{"formula": "cuprite-type silver(I) oxide", "xc": "PBE+D3", "remark": "doubtful", "C11 [GPa]": 69.13, "C12 [GPa]": 70.19, "C44 [GPa]": 2.35}
{"formula": "C1 Na6 Se1", "sg": "P-6m2, No. 187", "xc": "PET-OMat-S (machine-learned potential)", "C11 [GPa]": 1.89, "C12 [GPa]": 46.45, "C13 [GPa]": 8.36, "C33 [GPa]": 42.02, "C44 [GPa]": 5.38}